| Compound | System | Theory | Remark | Result |
|---|---|---|---|---|
| α-Al2O3 (0001) (hydroxylated, bridging OH: 15.3 nm⁻²) | surface Al atom (bonded to 6 O, and to Al of the adsorbate; 3.1 Å below the adsorbate-free surface's top heavy atom) beside the adsorbed product of the step O-H* + (O)2AlEt* → (O)3Al* + C2H6 (earlier: AlEt3 monomer binds at O-H and loses Et as C2H6, then the grafted group loses Et as C2H6 to another O-H), coverage 0.73 per nm² | HSE06 ΔSCF on r²SCAN+rVV10 geometries | its lab check passed, but had no case like this; its calibration, in a metal, may not carry over; the product may have lower forms | E_B(Al 2p3/2) (adsorbate-free surface E_vac = 0, calibrated to one experimental line) 77.52 eV |
| clean Al(111) | surface Al atom (bonded to 9 Al, and to F of the adsorbate; 0.2 Å above the adsorbate-free surface's top heavy atom) beside reacted hexafluorobutadiene (split into 2 × F (on Al) and C4F4 (on Al)), coverage 0.91 per nm² | r²SCAN ΔSCF on r²SCAN+rVV10 geometries | its lab check passed, but had no case like this; other products may be lower | Al 2p3/2 binding energy (referenced to the Fermi level, calibrated to one measured line) 72.84 eV; binding energy offset of the aluminum 2p3/2 photoemission peak from the substrate's own peak 0.19 eV; initial-state part of BE(Al 2p3/2) − BE(substrate Al 2p3/2) -0.07 eV; final-state relaxation term in BE(Al 2p3/2) − BE(substrate Al 2p3/2) 0.26 eV |
| clean Co(0001) | Al atom (bonded to C and Cl, and to 3 Co of the surface) of intact adsorbed AlMe2Cl, coverage 1.19 per nm² | RPBE ΔSCF on r²SCAN+rVV10 geometries | its lab check passed, but had no case like this; partly dissociated, with a bond stretched by over 18%; its calibration, in a metal, may not carry over; at best metastable, as a reacted form is lower | Al 2p3/2 binding energy (referenced to the Fermi level, calibrated to one measured line) 73.14 eV |
| clean (10-10) surface of AlN | surface Al atom (bonded to 3 N, and to Cl of the adsorbate; 0.1 Å below the adsorbate-free surface's top heavy atom) beside reacted SiHCl3 (split into Cl2HSi (on Al and N) and Cl (on Al)), coverage 1.08 per nm² | PBEsol ΔSCF on r²SCAN+rVV10 geometries | its lab check passed, but had no case like this; its calibration, in a metal, may not carry over; other products may be lower | E_B(Al 2p3/2) (adsorbate-free surface E_vac = 0, calibrated to one experimental line) 77.93 eV |
| hydroxylated β-Ga2O3(010), with 5.8 terminal OH and 5.8 bridging OH per nm² | Al atom (in C4H10AlO; bonded to O and C, and to 3 O of the surface) of the adsorbed product of the step O-H* + AlMe2(OiPr) → O-AlMe(OiPr)* + CH4, coverage 0.73 per nm² | r²SCAN ΔSCF on r²SCAN+rVV10 geometries | its lab check passed, but had no case like this; its calibration, in a metal, may not carry over; the product may have lower forms | E_B(Al 2p3/2) (adsorbate-free surface E_vac = 0, calibrated to one experimental line) 78.94 eV |
| (NH2 + H)/Si(100)-(2×1) (one pair per dimer, all NH2 on one side of the row) | Al atom (bonded to 3 C, and to N of the surface) of intact adsorbed AlEt3, coverage 0.85 per nm² | r²SCAN ΔSCF on r²SCAN+rVV10 geometries | its lab check passed, but had no case like this; its calibration, in a metal, may not carry over | E_B(Al 2p3/2) (adsorbate-free surface E_vac = 0, calibrated to one experimental line) 76.04 eV |